Computed values

RPBE run on Ti_Al at the Al3Sc(111)//Ru(0001) CSL interface, A = 0.87 nm² per solute, coincidence lattice of 3:13 surface meshes, azimuthal rotation 16.1°, Ru strained by 2.7% and 2.7% (remark: not checked against measurements; an idealized interface, with no sites tried inside the Ru) finished: lowest segregation energy, referenced to a substitutional site in bulk Al3Sc (negative values favour segregation) = -0.44 eV
r2SCAN run on Ni-for-Sc substitution at the Σ3 (112)[1-10] STGB of L1_2 Al3Sc, one impurity atom per 1.64 nm² (remark: not checked against measurements) finished: lowest segregation energy, referenced to a substitutional site in bulk Al3Sc (negative values favour segregation) = -1.12 eV